Computed values

| crystal | functional | result |
|---|---|---|
| I-42d CdSiAs2(110) on F-43m InSb(110) | r2SCAN+rVV10 with HSE06 band edges | barrier height for holes going from CdSiAs₂ to InSb -0.34 eV; barrier height for electrons going from InSb to CdSiAs₂ 1.02 eV |
| GaSb(110)/InP(110) stack | HSE06 | barrier height for holes going from GaSb to InP 1.07 eV |
| TiS₃(001)/HfO₂(001) (Pbca) stack | r2SCAN+rVV10 with HSE06 band edges | barrier height for holes going from TiS₃ to HfO₂ 3.00 eV; barrier height for electrons going from HfO₂ to TiS₃ -1.92 eV |
| Fm-3m AgCl(100) on I41/amd TiO2(112) | r2SCAN+rVV10 with HSE06 band edges | barrier height for holes going from AgCl to TiO₂ 2.26 eV; barrier height for electrons going from TiO₂ to AgCl 1.02 eV |